rev-vdW-DF2 gives the reaction Al(CH3)2Cl2* → Al(CH3)2Cl* + Cl* on Al/Cu-terminated θ-CuAl2(101) (remark: this method puts whole depositions too far uphill) a ΔEr (each adsorbed species calculated separately) of -0.36 eV. ωB97M-V/SMD//B3LYP-D4 with no outer waters gives the aqueous half-reaction [WOCl(OH)3(H2O)]⁻ + H⁺ + e⁻ → [WCl(OH)4(H2O)]⁻ (remark: this method missed its lab check; the method's mean absolute error on like measurements is 0.49 V) a standard half-cell reduction potential versus SHE of -0.84 V. r2SCAN ΔSCF predicts that an O atom (neighbours Zn at 2.05 Å (which has 4 O), In at 2.15 Å (5 O), In at 2.16 Å (6 O), In at 2.41 Å (6 O); 2.56 Å from the defect) at an O vacancy (charge +2; the missing O was bonded to 3 In and 2 Zn; nearest metals In at 2.3 Å, Zn at 2.5 Å, In at 2.5 Å, Zn at 2.5 Å and In at 2.6 Å) in amorphous In-Ga-Zn-O (In:Ga:Zn = 4:1:1) (remark: not checked against measurements; a learned potential made the glass; includes a lasting rearrangement of the glass; without the cell's charged background, about 0.2 eV higher per unit of positive charge) has a ΔEB(O 1s) with respect to the pristine-film O average of 0.07 eV. TASK gives a regular Si-Si bond with added 2 H near the interface of SiO2 on Si0.75Ge0.25(001) strained to Si (1.6 Å into the Si0.75Ge0.25 from interface 1) (remark: one site in one model; one charge is only metastable; the defect moves or rebonds away from this site; its depth differs with its charge; the same calculation in HSE06 missed its lab check) an Et − Ev (+2/+1), Si0.75Ge0.25 of -1.24 eV. r2SCAN-D4/SMD//B3LYP-D4 with no outer waters predicts that the aqueous conversion of [GeF(H2O)2]⁺ (trigonal pyramidal, singlet) to [GeF(H2O)3]⁺ (seesaw, singlet) (balanced by liquid water) (remark: not checked against measurements) has a standard Gibbs energy difference (products − reactants) at 25 °C of 1.1 kJ mol⁻¹. r2SCAN+rVV10 gives Ba-doped antipolar orthorhombic Pbca Hf0.5Zr0.5O2 with 3.12% Ba on the cation sites and 1.56% charge-compensating O vacancies on the O sites (clamped to the polar phase's (001) plane at +2% biaxial strain, in its own lowest orientation, one quasi-random Zr16Hf15BaO63 cell) an O effective coordination number of 3.3 and an average length of bonds to O of 2.147 Å. one-shot HSE06 on r2SCAN+rVV10 orbitals and geometries predicts that a free-standing (101) film of 6 cation layers cut from anatase (I41/amd) TiO2 (2×1 cell, bare, doped with 1 Zn for Ti and 1 O vacancy per 39 Å² cell, dopants in the second cation layer) (remark: not checked against measurements; one-shot gaps come out too wide in this compound; the k-mesh can miss a band edge) has an electron affinity of the surface near the dopants of 3.87 eV, an E_vac − E_CBM at the far surface of 4.20 eV and a calculated band gap Eg (counting any surface states) of 4.1 eV. hybrid DFT (HSE06) predicts that a defect pair of a F-for-O substitution and a Sc-for-Mg substitution in magnesium oxide (MgO) [Fm-3m] (charge 0, spin 1, about Cs symmetry, nucleus: Sc with 5 O at 2.19 to 2.26 Å and 1 F at 2.34 Å, part of the defect and with the most spin) (remark: not checked against measurements; the ground state is unsure) has a scandium-45 quadrupole coupling constant (QCC) of 15.4 MHz and a ηQ of 0.67. DFT (r2SCAN) predicts that C diffusion along the (21-31) twin boundary in hcp Ru (remark: this method missed its lab check) has a migration activation energy Em of the C interstitial along [-12-1-3] of 0.42 eV and a migration barrier of the interstitial C (in the plane, perpendicular to [-12-1-3]) of 1.31 eV. DFT (r2SCAN) predicts that an In atom (bonded to 6 O at 2.12 to 2.64 Å) in amorphous In-Ga-Zn-O (In:Ga:Zn = 3:2:1) (defect-free, quenched sample 8) (remark: such values missed their lab check, which had only other elements; a learned potential made the glass) has a ¹¹⁵In nuclear quadrupole coupling constant (C_Q) of 208 MHz and an asymmetry parameter η of the electric field gradient tensor of 0.34. harmonic transition-state theory on optB88-vdW//rev-vdW-DF2 predicts that O transfer to the surface (WOF4* → WF4* + O*) on the Si-terminated (112) slab of tetragonal WSi2 with a preadsorbed Cl layer of 6.4 atoms nm⁻² (1.24 nm² cell) (remark: the same calculation in rev-vdW-DF2 missed its lab check on clean surfaces' barriers; the layer has a lower arrangement that the search missed; the saddle has no imaginary mode on a rigid slab; the surface itself rearranges; may include a further rebuilding of the surface; may be too fast, as any rise to the separated fragments isn't counted) has a common logarithm of the reaction probability per surface collision from the gas phase at 300 °C, layer blocking not included of -15.3. DFT (r2SCAN) predicts that a defect pair of a N-for-As substitution and a missing As atom in zinc-blende gallium arsenide (net spin 1 μB at charge 0 and 0 μB at charge -1, in a metastable form at charge 0) (remark: one charge is never the lowest (negative U); one vibration describes it poorly; from an extrapolated curve; such values missed their lab check) has a Huang-Rhys parameter for charge state 0, from the relaxed geometry of charge state -1 of 49. DFT (r2SCAN) gives interstitial H in zinc-blende AlP [F-43m] (charge -1) a H-Al bond length (2 nearest Al atoms) of 1.93 Å, a H–Al bond-stretching stiffness for each of the 2 Al atoms closest to H of 0.2 eV/Å², an interatomic distance r(H–Al) to the 3rd through 4th closest Al atoms of 2.42 Å, a H–Al stretching force constant for the 3rd to 4th nearest Al atoms of -1.0 eV/Å², a nearest-neighbor H–P distance of 2.70 Å and a H–P stretching force constant for the nearest P atom of 1.8 eV/Å². HSE06 ΔSCF predicts that an O atom (bonded to 1 Si at 1.62 Å and 1 Hf at 2.11 Å with an angle of 100°; 4.8 Å from the defect's centre; 0.8 Å into the amorphous SiO2 from the interface) at an O vacancy with 2 La in place of Hf and Zr beside it (charge -2; 0.8 Å into the orthorhombic Hf0.5Zr0.5O2 from the interface) in a stack of orthorhombic Hf0.5Zr0.5O2(100) on amorphous SiO2 (remark: atoms' shifts narrowly missed their lab check; one small model of the interface; the alloy is an ordered stand-in; includes this model's interface dipole) has an O 1s core-level shift from the average line within undefected orthorhombic-phase Hf0.5Zr0.5O2 of -0.35 eV. r2SCAN with HSE06 band edges predicts that Ba on B's site in cubic BAs [F-43m] (remark: not converged with the cell's size; this method missed its lab check) has a (+/0) defect level above the top of the valence band of 0.43 eV and a donor ionization energy (+/0) of 1.39 eV. ωB97M-V/C-PCM//B3LYP-D4 gives the aqueous etch step in which water breaks the Si-H bond of Si(SiH3)F2-H (cluster model for silicon) with the aid of NH3 (3 further explicit waters, etchant at 1 mol/L, associative path) (remark: this method missed its lab check) a largest free energy barrier at 25 °C measured from the reactants or any preceding minimum of 57.2 kJ mol⁻¹ and a log10 of the Eyring rate constant per bond (s⁻¹) at 25 °C and 1 M etchant of 2.8.